Calculated properties

## α-quartz SiO2(10-10) with 7.6 vicinal ≡Si-OH per nm², surface O atom (bonded to H, and to O of the adsorbate; accepting an H bond from O, donating an H bond to O; 0.5 Å above the adsorbate-free surface's top heavy atom) beside reacted atomic O (turned into HO2 (with OH from the slab, on Si)), areal coverage of 0.76 per square nanometer
r²SCAN on r²SCAN+rVV10 geometries results
remark: other products may be lower; less sure, as electrons probably drifted into a level that the hole pulls down
Bader charge of O (with the core hole, counting its charge): -0.42 e

## hydroxylated (0001) surface of hexagonal La2O3 with 10.0 OH groups per nm², surface O atom (bonded to H and 2 La, and to Ti of the adsorbate; 0.1 Å above the adsorbate-free surface's top heavy atom) beside the adsorbed product of the step O-Ti(NMe2)3* + H2O → O-Ti(NMe2)2(OH)* + HNMe2 (earlier: Ti(NMe2)4 binds at O-H and loses NMe2 as HNMe2), areal coverage of 0.83 per square nanometer
r²SCAN on r²SCAN+rVV10 geometries results
remark: one of several forms of this termination; the surface is metastable, as it has a lower form; the product may have lower forms; a little less sure, as it converged slowly
Bader charge of O (with the core hole, counting its charge): -0.84 e

## beta-gallia, hafnium–calcium complex (Hf_Ga–Ca_Ga), charge 0, on the Ga site with 6 O at 1.94 to 2.07 Å, atom: O with 2 Ga at 1.86 to 2.02 Å, 1 Hf at 2.09 Å and 1 Ca at 2.35 Å, 2.1 Å from the defect
DFT (r2SCAN) results
Bader charge of O (ground state): -1.34 e
change in the Bader charge of O (from the perfect crystal): -0.03 e